near-interfacial V_O in an amorphous SiO$_2$/InGaZnO$_4$ bilayer, both layers amorphous, 1.2 Å into the amorphous InGaZnO4 from interface 2
functional: TASK
remark: one site in one model; the glass itself may hold the carrier; an unsure charge correction; the same calculation in HSE06 missed its lab check
0/-2 CTL referenced to the VBM of amorphous InGaZnO$_4$: 2.05 eV